ZnInGaO₄ (space group R3m, #160), fluorine-on-oxygen substitution (F_O), ordered structure, O site coordinated by 1 Ga and 3 Zn, +1 charge state, electron-phonon scattering neglected, defect concentration 1×10²⁰ cm⁻³, T = 300 K, RTA | r2SCAN + T-matrix and Boltzmann transport (remark: this method missed its lab check on dopants that give free carriers; the defect's scattering is probably a little low; the real, disordered material conducts heat much less well) | frequency at which the cumulative κ_L reaches 50% of its total 1.5 THz | phonon MFP at 50% thermal conductivity accumulation 220 nm
wurtzite Al₀.₇₅Sc₀.₂₅N with substitutional Zn on 6.25% of cations, charge-compensated by N vacancies on 2.08% of the N sublattice, zero pressure, one Al₃₃Sc₁₂Zn₃N₄₇ SQS, single-domain state | DFT (LDA) (remark: not checked against measurements) | elastic tensor component C11 300 GPa | elastic tensor component C12 145 GPa | elastic tensor component C13 126 GPa | elastic tensor component C33 223 GPa | elastic tensor component C44 89 GPa
freestanding (101)-oriented tetragonal Hf₀.₅Zr₀.₅O₂ (P42/nmc) thin film with a thickness of 6 cation layers, indexed on a 3.6 × 3.6 × 5.2 Å cell, Hf and Zr in alternate planes, bare, doped with 2 Y for Hf and 1 O vacancy per 45 Å² cell, dopants in the second cation layer | r2SCAN+rVV10 (remark: not checked against measurements; the k-mesh can miss a band edge) | ionization potential (IP) at the face nearest the dopants 6.02 eV | ionisation potential of the surface furthest from the dopants 7.15 eV | electron affinity of the surface near the dopants 1.99 eV | E_EA at the face opposite the dopant side 3.12 eV | theoretical bandgap (counting any surface states) 4.03 eV
gas-phase reaction SiH(CH₃)₃ + HCOOH → Si(CH₃)₃(OCHO) + H₂ | transition-state theory with Eckart tunneling on r2SCAN-D4//ωB97X-D3(BJ) (remark: the same calculation in ωB97M-V missed its lab check on rates) | log10 k at 100 °C (high-pressure limit, k in cm³ molecule⁻¹ s⁻¹) -27.8 | log10 k at 200 °C (high-pressure limit, k in cm³ molecule⁻¹ s⁻¹) -25.0 | log10 k at 300 °C (high-pressure limit, k in cm³ molecule⁻¹ s⁻¹) -23.2 | log10 k at 400 °C (high-pressure limit, k in cm³ molecule⁻¹ s⁻¹) -21.8